Crystal & Symmetry & System & Method & Remark & Result \\
\hline
diamond cubic Si & Fd-3m & interstitial C next to interstitial O, in its lowest form at each charge & DD-r2SCAN & - & defect relaxation volume for q = 0 15.2 Å3; biaxial strain coefficient of the defect formation energy ((001) plane, tensile positive), lowest value over all orientations, charge state 0 -219 meV/%; biaxial strain coefficient of the defect formation energy ((001) plane, tensile positive), highest value over all orientations, charge state 0 81 meV/%; rate of change of the formation energy with uniaxial-stress tensile strain along [110], q = 0, lowest value over orientations -163 meV/%; strain derivative of the defect formation energy for uniaxial stress along [110] (tensile strain positive), charge state 0, maximum over defect orientations 64 meV/% \\
β-gallium(III) oxide & #12 & Zn replacing Ga (Zn_Ga), in its lowest form at each charge & HSE06 & not checked against measurements & relaxation volume (charge state -1, electron reservoir at the VBM) 4.2 Å3; relaxation volume for q = -1, EF at the CBM -3.2 Å3; dE_f/dε_∥ ((001) biaxial strain, tension positive, charge state -1, EF = E_VBM) -73 meV/%; formation energy change per unit tensile strain under [100] uniaxial stress, q = -1, EF at the valence band maximum -17 meV/% \\
c-boron nitride & - & Ru interstitial defect (Ru_i), in the lowest form on its migration path & r2SCAN & a rival form or path lies close; not checked against measurements & relaxation volume (charge state +1, electron reservoir at the VBM) 24.4 Å3; relaxation volume for q = +1, EF at the CBM 24.9 Å3 \\
diamond-cubic Ge & Fd-3m & O on Ge's site, in its lowest form at each charge & DD-r2SCAN & - & relaxation volume (charge state -2, electron reservoir at the VBM) -7.7 Å3; relaxation volume for q = -2, EF at the CBM -23.2 Å3; lower bound over defect orientations of the formation energy change per unit tensile biaxial strain in the (001) plane, charge -2, Fermi level at VBM -3 meV/%; upper bound over defect orientations of the formation energy change per unit tensile biaxial strain in the (001) plane, charge -2, Fermi level at VBM 145 meV/%; lowest slope of formation energy vs. tensile strain among defect orientations, uniaxial stress along [110], charge -2, Fermi level at the valence band maximum -4 meV/%; formation energy change per unit tensile strain under [110] uniaxial stress, highest value over orientations, q = -2, EF at the valence band maximum 147 meV/% \\
monoclinic HfO2 & P21/c & vacancy of O next to a vacancy of O, in its lowest form at each charge & DD-r2SCAN & not checked against measurements & defect relaxation volume for q = 0 -2.3 Å3; biaxial strain coefficient of the formation energy, (001) plane, tensile strain positive, charge state q = 0 -3 meV/%; formation energy change per unit tensile strain under [100] uniaxial stress, defect charge 0 3 meV/% \\
4H-silicon carbide & - & C–H complex (C_i–H_i), in its lowest form at each charge & HSE06 & not checked against measurements & relaxation volume (charge state -1, electron reservoir at the VBM) 13.4 Å3; relaxation volume for q = -1, EF at the CBM 13.1 Å3; dE_f/dε_∥ ((001) biaxial strain, tension positive, charge state -1, EF = E_VBM) -435 meV/%; lowest slope of formation energy vs. tensile strain among defect orientations, uniaxial stress along [100], charge -1, Fermi level at the valence band maximum -208 meV/%; formation energy change per unit tensile strain under [100] uniaxial stress, highest value over orientations, q = -1, EF at the valence band maximum -128 meV/% \\
α-aluminum oxide & #167 & O monovacancy (V_O), in its lowest form at each charge & DD-r2SCAN & not checked against measurements & relaxation volume (charge state +2, electron reservoir at the VBM) 3.7 Å3; relaxation volume for q = +2, EF at the CBM 19.8 Å3; dE_f/dε_∥ ((001) biaxial strain, tension positive, charge state +2, EF = E_VBM) 61 meV/%; lowest slope of formation energy vs. tensile strain among defect orientations, uniaxial stress along [100], charge +2, Fermi level at the valence band maximum 10 meV/%; formation energy change per unit tensile strain under [100] uniaxial stress, highest value over orientations, q = +2, EF at the valence band maximum 28 meV/% \\
ruthenium metal & #225 & Ru-site Rh at the (111) ISF & r2SCAN (VASP) & - & V_rel (far from the fault) 0.1 Å3 \\